Calculated properties

Cr4RuIr (space group F-43m)
functional: DFT (r2SCAN)
L* (CIELAB colour): 86
CIELAB a* (+ red, − green): -1
b* coordinate in CIELAB colour space: 0.00
metric chroma C*$_{ab}$: 1

ZnFeCa$_{2}$N (space group P4/mmm)
functional: DFT (r2SCAN)
L* (CIELAB colour): 73
CIELAB a* (+ red, − green): -3
b* coordinate in CIELAB colour space: 5
metric chroma C*$_{ab}$: 6

Au$_{2}$Ni$_{3}$Ba (space group P6/mmm)
functional: DFT (r2SCAN)
L* (CIELAB colour): 78
CIELAB a* (+ red, − green): 1
b* coordinate in CIELAB colour space: 5
metric chroma C*$_{ab}$: 5

AuAg$_{6}$Pd (space group P$\bar{6}$m2)
functional: DFT (r2SCAN)
L* (CIELAB colour): 87
CIELAB a* (+ red, − green): -1
b* coordinate in CIELAB colour space: 10
metric chroma C*$_{ab}$: 11

Cu2IrS4 (space group Imma)
functional: DFT (r2SCAN)
L* (CIELAB colour): 62
CIELAB a* (+ red, − green): 0.00
b* coordinate in CIELAB colour space: -4
metric chroma C*$_{ab}$: 4

AlGa$_{2}$In (space group P4/mmm)
functional: DFT (r2SCAN)
L* (CIELAB colour): 97
CIELAB a* (+ red, − green): 0.00
b* coordinate in CIELAB colour space: 0.00
metric chroma C*$_{ab}$: 0.00

CaPd7Ge2 (space group I4/mmm)
functional: DFT (r2SCAN)
L* (CIELAB colour): 80
CIELAB a* (+ red, − green): 1
b* coordinate in CIELAB colour space: 7
metric chroma C*$_{ab}$: 7

AlAgY$_{2}$ (space group P4/mmm)
functional: DFT (r2SCAN)
L* (CIELAB colour): 75
CIELAB a* (+ red, − green): 1
b* coordinate in CIELAB colour space: 5
metric chroma C*$_{ab}$: 5

Sr2Pd4GaSn3 (space group P-4m2)
functional: DFT (r2SCAN)
L* (CIELAB colour): 86
CIELAB a* (+ red, − green): -3
b* coordinate in CIELAB colour space: 19
metric chroma C*$_{ab}$: 19

Fr$_{3}$P (space group P6$_{3}$/mmc)
functional: r2SCAN+rVV10
L* (CIELAB colour): 59
CIELAB a* (+ red, − green): -4
b* coordinate in CIELAB colour space: -3
metric chroma C*$_{ab}$: 6

Sc2ZrPt2 (space group P4/mbm)
functional: DFT (r2SCAN)
L* (CIELAB colour): 80
CIELAB a* (+ red, − green): -2
b* coordinate in CIELAB colour space: 11
metric chroma C*$_{ab}$: 11

Bi$_{4}$Pd$_{2}$Sr$_{3}$ (space group C2/m)
functional: r2SCAN+rVV10
L* (CIELAB colour): 75
CIELAB a* (+ red, − green): 2
b* coordinate in CIELAB colour space: -2
metric chroma C*$_{ab}$: 2

CuRhTi (space group Pnma)
functional: DFT (r2SCAN)
L* (CIELAB colour): 78
CIELAB a* (+ red, − green): -1
b* coordinate in CIELAB colour space: 2
metric chroma C*$_{ab}$: 2

PtIrCoTi (space group Pmmm)
functional: DFT (r2SCAN)
L* (CIELAB colour): 82
CIELAB a* (+ red, − green): 1
b* coordinate in CIELAB colour space: -3
metric chroma C*$_{ab}$: 3

LaRhCuZn (space group R3m)
functional: DFT (r2SCAN)
L* (CIELAB colour): 80
CIELAB a* (+ red, − green): 1
b* coordinate in CIELAB colour space: 2
metric chroma C*$_{ab}$: 2

Ga$_{2}$Cu$_{2}$Sc$_{2}$La (space group R$\bar{3}$m)
functional: DFT (r2SCAN)
L* (CIELAB colour): 76
CIELAB a* (+ red, − green): 2
b* coordinate in CIELAB colour space: 4
metric chroma C*$_{ab}$: 4